Simulation summary

Compound & Symmetry & System & Method & Result \\
\hline
N4YZr3 & Pm-3m & - & PBEsol & electron-phonon-coupling-weighted log-average phonon energy 33.1 meV; λ_L (clean limit) 33 nm; intrinsic coherence length ξ_0 162 nm; Fermi-surface variation of the superconducting energy gap Δ 48 %; electron–phonon coupling constant times mean square phonon energy 984 meV² \\
AuBPd4 & C2/m & (110) surface & r²SCAN & E_surf 1.53 J m-2 \\
Cd3MnTe4 & Pmm2 & - & Boltzmann equation in r²SCAN & relative coherence contribution to the lattice thermal conductivity at room temperature (BTE, r2SCAN) 1.49 %; r2SCAN Boltzmann-equation mean phonon linewidth relative to frequency at room temperature 2.00 % \\
InSn2Sb & I-42d & - & r²SCAN+rVV10 & incompressibility 42 GPa \\
Ni2PdSi4 & C2/m & - & r²SCAN & computed band gap E_g 0.00 eV \\
Ge2InLa2 & P4/mbm & (310) surface & r²SCAN+rVV10 & work function φ 3.29 eV \\
FeSiTb & P4/nmm & - & r²SCAN & incompressibility 93 GPa \\
MgSe8Zn7 & F-43m & - & HSE06 & bandgap calculated with spin–orbit coupling (SOC) 2.28 eV; crystallographic density D_x 4.91 g cm⁻³; decomposition energy ΔE_d (compound minus competing phases) 8 meV/atom \\